DFT results

isolated Ru adatom on Mo(110) whose top layer contains In at a fraction of 1/4 by PBEsol (remark: the same calculation in r2SCAN+rVV10 missed its lab check on metal adatoms; the added element's arrangement is assumed) => adsorption energy from the free atom (negative if bound) -6.766 eV
single Cu atom adsorbed on a pseudomorphic Co single layer on Cu(100) by PBEsol (remark: the same calculation in r2SCAN+rVV10 missed its lab check on metal adatoms; the added element's arrangement is assumed) => adsorption energy from the free atom (negative if bound) -3.852 eV
single Pd adatom on a 1-ML pseudomorphic Pd film on W(110) by RPBE (remark: the same calculation in r2SCAN+rVV10 missed its lab check on metal adatoms; the added element's arrangement is assumed) => adsorption energy from the free atom (negative if bound) -2.355 eV
isolated Co atom on Ru(0001) precovered with 1/4 monolayer of C by PBEsol (remark: the same calculation in r2SCAN+rVV10 missed its lab check on metal adatoms; the added element's arrangement is assumed) => adsorption energy from the free atom (negative if bound) -4.820 eV
a single Ru adatom on Ta(110) under 3% of biaxial compression by r2SCAN+rVV10 (remark: this method missed its lab check on metal adatoms) => adsorption energy from the free atom (negative if bound) -6.881 eV